DFT results

r2SCAN+rVV10 gives Hf4C3Br2 [P-3m1] a mass per unit volume of 10.42 g/cc, a signed distance to the hull of all other phases (positive above) of 54 meV per atom, a cohesive energy E_c of 7.09 eV atom⁻¹ and a density of states at the Fermi energy of 0.28 per eV per atom.
r2SCAN+rVV10 predicts that orthorhombic TlZnPS4 [I222, #23] has a mass per unit volume of 4.10 g/cc, a signed distance to the hull of all other phases (positive above) of 28 meV per atom and a cohesive energy E_c of 3.39 eV atom⁻¹.
DFT (r2SCAN) gives rhombohedral ordered ZrHg0.2Zn0.8 [R-3m, #166] a mass per unit volume of 8.00 g/cc, a signed distance to the hull of all other phases (positive above) of 32 meV per atom, a cohesive energy E_c of 3.76 eV atom⁻¹ and a density of states at the Fermi energy of 0.20 per eV per atom.
r2SCAN+U gives monoclinic KCoVO4 [Cc, #9] a mass per unit volume of 3.10 g/cc.
r2SCAN+rVV10 predicts that triclinic ordered CrI1.5Br1.5 [P1, #1] has a mass per unit volume of 4.90 g/cc, a signed distance to the hull of all other phases (positive above) of 14 meV per atom and a cohesive energy E_c of 2.88 eV atom⁻¹.
r2SCAN+U predicts that monoclinic Bi2CoFeO6 [P21/c, #14] has a mass per unit volume of 8.76 g/cc.
DFT (r2SCAN) predicts that orthorhombic TlBa2LaCu2O7 [Pmm2, #25] has a mass per unit volume of 7.33 g/cc, a signed distance to the hull of all other phases (positive above) of -20 meV per atom and a cohesive energy E_c of 4.95 eV atom⁻¹.
DFT (r2SCAN) predicts that monoclinic Sr(ClO4)2 [C2/m, #12] has a mass per unit volume of 3.38 g/cc, a signed distance to the hull of all other phases (positive above) of 110 meV per atom and a cohesive energy E_c of 3.15 eV atom⁻¹. In the lab, Sr(ClO4)2 (phase not stated) shows a density of 3 g/cm³ (298 K).
r2SCAN+rVV10 predicts that monoclinic CsSrYBr6 [Pc, #7] has a mass per unit volume of 3.65 g/cc, a signed distance to the hull of all other phases (positive above) of 72 meV per atom and a cohesive energy E_c of 3.95 eV atom⁻¹.
DFT (r2SCAN) predicts that trirutile-type MgTa2O6 has a mass per unit volume of 7.81 g/cc and a cohesive energy E_c of 6.99 eV atom⁻¹.
DFT (PBE) predicts that tetragonal GaSCl [I41md, #109] has a mass per unit volume of 2.94 g/cc, a signed distance to the hull of all other phases (positive above) of 15 meV per atom and a cohesive energy E_c of 3.27 eV atom⁻¹.
DFT (r2SCAN) gives monoclinic CuPd2F6 [P21/c, #14] a mass per unit volume of 5.52 g/cc, a signed distance to the hull of all other phases (positive above) of 20 meV per atom and a cohesive energy E_c of 3.46 eV atom⁻¹.
DFT (PBE) predicts that tetragonal CsInBr4 [I41/a, #88] has a mass per unit volume of 3.45 g/cc, a signed distance to the hull of all other phases (positive above) of 10 meV per atom and a cohesive energy E_c of 2.64 eV atom⁻¹.
r2SCAN+U gives monoclinic CaMnF5 [C2/c, #15] a mass per unit volume of 3.11 g/cc and a signed distance to the hull of all other phases (positive above) of -3 meV per atom.
r2SCAN+U predicts that TlNiO3 [P21/c] has a mass per unit volume of 9.63 g/cc and a signed distance to the hull of all other phases (positive above) of 43 meV per atom.
DFT (r2SCAN) predicts that orthorhombic IrSbS [Pca21, #29] has a mass per unit volume of 10.25 g/cc, a signed distance to the hull of all other phases (positive above) of -108 meV per atom and a cohesive energy E_c of 4.79 eV atom⁻¹. In the lab, IrSbS (pyrite type, P213) shows a density of 10.45 g/cm³ (298 K, ordered, X-ray density).
DFT (r2SCAN) gives Hf5CoSi4 [P4/mnc] a mass per unit volume of 10.41 g/cc, a signed distance to the hull of all other phases (positive above) of 137 meV per atom, a cohesive energy E_c of 6.23 eV atom⁻¹ and a density of states at the Fermi energy of 0.45 per eV per atom.
r2SCAN+U+rVV10 predicts that triclinic Na3YMn2O6 [P-1, #2] has a mass per unit volume of 4.30 g/cc and a signed distance to the hull of all other phases (positive above) of 44 meV per atom.
DFT (r2SCAN) gives orthorhombic Ca5MgSn3 [Imm2, #44] a mass per unit volume of 3.14 g/cc, a signed distance to the hull of all other phases (positive above) of 63 meV per atom and a cohesive energy E_c of 3.10 eV atom⁻¹.
DFT (r2SCAN) predicts that tetragonal CsNaS [P4/nmm, #129] has a mass per unit volume of 3.44 g/cc, a signed distance to the hull of all other phases (positive above) of -44 meV per atom and a cohesive energy E_c of 2.86 eV atom⁻¹.
r2SCAN+rVV10 predicts that tetragonal Ca3Cu2O4Br2 [I4/mmm, #139] has a mass per unit volume of 4.54 g/cc, a signed distance to the hull of all other phases (positive above) of -4 meV per atom and a cohesive energy E_c of 4.81 eV atom⁻¹.
r2SCAN+rVV10 gives tetragonal RbLaTe4 [P4/nbm, #125] a mass per unit volume of 5.46 g/cc, a signed distance to the hull of all other phases (positive above) of -4 meV per atom and a cohesive energy E_c of 3.71 eV atom⁻¹.
DFT (r2SCAN) gives tetragonal RbAuF4 [P4/mbm, #127] a mass per unit volume of 5.24 g/cc, a signed distance to the hull of all other phases (positive above) of -98 meV per atom and a cohesive energy E_c of 3.23 eV atom⁻¹. Experimentally, RbAuF4 (KBrF4 type, I4/mcm) has a density of 5.25 g/cm³ (powder, X-ray density).
DFT (PBE) gives orthorhombic NbMn2B2C [Cmmm, #65] a mass per unit volume of 6.97 g/cc, a cohesive energy E_c of 6.35 eV atom⁻¹ and a density of states at the Fermi energy of 0.50 per eV per atom.
DFT (r2SCAN) gives monoclinic KAuBr4 [P21/c, #14] a mass per unit volume of 4.66 g/cc, a signed distance to the hull of all other phases (positive above) of -33 meV per atom and a cohesive energy E_c of 2.46 eV atom⁻¹.
DFT (r2SCAN) gives orthorhombic CsMnScTe3 [Cmcm, #63] a mass per unit volume of 4.86 g/cc, a signed distance to the hull of all other phases (positive above) of -3 meV per atom and a cohesive energy E_c of 3.69 eV atom⁻¹.
DFT (r2SCAN) predicts that orthorhombic EuGdLuO4 [Cmc21, #36] has a mass per unit volume of 8.95 g/cc, a signed distance to the hull of all other phases (positive above) of 39 meV per atom and a cohesive energy E_c of 6.66 eV atom⁻¹.
DFT (r2SCAN) gives orthorhombic K2AuSb [Cmcm, #63] a mass per unit volume of 4.86 g/cc, a signed distance to the hull of all other phases (positive above) of -42 meV per atom and a cohesive energy E_c of 2.54 eV atom⁻¹.
DFT (r2SCAN) gives LiAlS2 [Pna21] a mass per unit volume of 2.05 g/cc, a signed distance to the hull of all other phases (positive above) of -89 meV per atom and a cohesive energy E_c of 4.24 eV atom⁻¹.
DFT (r2SCAN) predicts that rhombohedral Li5Ca3MnN6 [R3, #146] has a mass per unit volume of 2.78 g/cc, a signed distance to the hull of all other phases (positive above) of 50 meV per atom and a cohesive energy E_c of 3.81 eV atom⁻¹.
DFT (r2SCAN) gives KCo4O8 [P-1] a mass per unit volume of 4.71 g/cc, a signed distance to the hull of all other phases (positive above) of 28 meV per atom, a cohesive energy E_c of 4.60 eV atom⁻¹ and a density of states at the Fermi energy of 0.12 per eV per atom.
DFT (PBE) predicts that monoclinic SbAsO3 [P21/c, #14] has a mass per unit volume of 4.39 g/cc, a signed distance to the hull of all other phases (positive above) of -12 meV per atom and a cohesive energy E_c of 4.26 eV atom⁻¹.